DFT results

When NaLi3(SO4)2 (P3) is calculated with r²SCAN, the net magnetization is 0.0 μB per atom.

We ran r²SCAN on iridarsenite (IrAs2) and found that its ρ_calc is 10.73 g/cm3, its energy above the lowest-energy combination of other phases is -115 meV/atom and its cohesive energy is 4.84 eV/atom. Experimentally, it has a density of 10.92 g/cm³ (iridarsenite).

We ran DD-r²SCANH with spin-orbit coupling on LaAlO3 (Imma) and found that its DD-r2SCANH minimum direct gap minus fundamental gap is 0.03 eV.

We ran r²SCAN+rVV10 on SnLa2 (I4/mcm) and found that its cell volume per atom is 34 Å³ per atom.

When Ho2BeO6C (R32) is calculated with PBEsol, Reuss's bound at 300 K, the BR (300 K, PBEsol) is 107 GPa.

When Zn3LiKO4 (Cm) is calculated with HSE06, the E_form is -1.6 eV/atom.

We ran HSE06 on corundum-type Nb2Mg4O9 (remark: without LO-TO splitting) and found that its highest optical phonon frequency at Γ is 825 1/cm.

When Hf2Ni2Bi5 (R3m) is calculated with r²SCAN, the E_form is -0.2 eV/atom.